Q: What does rVV10 give for a two-dimensional (2D) nanosheet of ruthenium diselenide (RuSe$_{2}$) (#12) (number of layers: 2)?
A: The cleavage energy E$_{cl}$ is 0.53 J/m^2.

Q: What does r²SCAN give for C1 Mg1 Ni2 Ru1 (#123) (remark: doubtful: the average over energy may be far from the value at the Fermi level itself, and can even change the other way)?
A: The D(E) averaged from about 0.4 eV below to about 0.4 eV above E$_{F}$ is 0.439 states/eV per atom.

Q: What does vdW-DF-cx give for the (100) surface of Ta4WC5 (C2/m) (18.0 Å film)?
A: The D(E) averaged from about 0.2 eV below to about 0.2 eV above E$_{F}$ is 0.365 states/eV per atom.

Q: What does r²SCAN give for V2MoO6 (P42/mnm)?
A: The formation energy is -2.39 eV per atom.